First-principles data

r2SCAN gives an O atom (bonded to 1 In, 2 Ga and 1 Zn; 3.94 Å from the defect) at an O vacancy (charge +2; the missing O was bonded to 2 In and 1 Zn; nearest metals In at 2.2 Å, In at 2.4 Å, Zn at 2.6 Å, Zn at 3.7 Å and Zn at 3.7 Å) in InGaZnO4 (amorphous, low density, 5.53 g/cm³) (remark: not checked against measurements; a learned potential made the glass; without the cell's charged background, about 0.2 eV higher per unit of positive charge; with the core hole its sign may differ) an initial-state oxygen 1s core-electron binding energy minus its mean value in the film without defects of 0.14 eV and an initial-state O 1s core-level shift (CLS) from the same atom's binding energy in the pristine structure of 0.20 eV.